Calculated properties

uncovered (110) face of tantalum, surface Ta atom (bonded to H and 10 Ta, and to B of the adsorbate; level with the adsorbate-free surface's top heavy atom; one of 2 alike) beside reacted B2H6 (split into 2 × BH2 (on Ta) and 2 × H (on Ta)), coverage = 0.81/nm2; r²SCAN ΔSCF on r²SCAN+rVV10 geometries (remark: its lab check passed, but had no case like this; other products may be lower); core-level Ta 4f7/2 binding energy (from the Fermi level, calibrated to one measured line) 21.89 eV; core-level Ta 4f7/2 binding-energy shift (relative to the substrate's own line) 0.32 eV; initial-state part of the Ta 4f7/2 shift (relative to the substrate's own line) 0.35 eV; final-state (screening) part of the Ta 4f7/2 shift (relative to the substrate's own line) -0.03 eV